DFT results

- Hf5Si3 in P63/mcm, Bi substituting for Si, 1 in 12: HSE06 substitution energy 2.12 eV